DFT results

wurtzite MgSe, -0.75% biaxial strain in the (11-20) plane / M06-2X / theoretical band gap 5.81 eV [experiment: unstrained MgSe (zincblende, F-43m): band gap 4.0 eV]
V₅Al (space group Cmmm, orthorhombic) / WC / density of states within about 0.2 eV of the Fermi energy 1.009 states/eV per atom
Ta2V3C2N3 (space group P3m1) / SevenNet-l3i5 (machine-learned potential) / compression modulus 355 GPa
CaCo2SiSb (space group I4mm), +1.2% biaxial strain in the (001) plane / r2SCAN / density of states within about 0.2 eV of the Fermi energy 0.617 states/eV per atom / strain energy 2.557 meV/atom / average in-plane stress (tensile positive) 1.869 GPa
CaZn₃Al (space group I4mm, tetragonal), on the lattice of SrZn3Al / r2SCAN / density of states within about 0.2 eV of the Fermi energy 0.410 states/eV per atom / ħω_p (directional average) 6.459 eV / unscreened plasma energy in the basal plane 6.274 eV / free-carrier plasma energy in the c direction 6.816 eV / direction-averaged ρλ 10.93 10⁻¹⁶ Ω m² / product of resistivity and electron mean free path in the ab plane 10.92 10⁻¹⁶ Ω m²
Ba₃LaY₃O₉ (space group R3, rhombohedral) / r2SCAN+D3(BJ) (remark: doubtful) / hole eff. mass (directional harmonic avg.) 1.682 m_0
Ca2CdIn (space group P4/mmm) / r2SCAN-L / average volume per atom 28.0 Å^3/atom
LiLa₂AuO₂Te₂ (space group P-4m2, tetragonal), +1.5% biaxial strain in the (001) plane, other dimensions held / r2SCAN / nearest-neighbor distance averaged over all atoms 2.627 Å / d_min(Te–first shell) 2.822 Å / maximum distance from Te to its first-shell neighbors 2.822 Å
quaternary Heusler MnCoNiSn / HSE06 / lowest zone-centre optic mode frequency (negative when imaginary) 187.3 cm-1
cubic antiperovskite Mg₃NAs, at 2.5 GPa / PBEsol / theoretical band gap 1.56 eV
ordered RbCl₀.₂₅Br₀.₇₅ (space group Pm-3m, cubic), -2.4% uniaxial strain along [110] / PET-MAD-S 1.6+D3(BJ) (machine-learned potential) (remark: without LO-TO splitting) / ω_max(Γ) 110 cm-1
NbWS₃Se (space group P3m1, trigonal) / r2SCAN+D3(BJ) / density of states within about 0.2 eV of the Fermi energy 0.473 states/eV per atom / GH 34.49 GPa / Hill-averaged Young's modulus 86.22 GPa / C11 206.8 GPa / C12 59.59 GPa / C13 9.22 GPa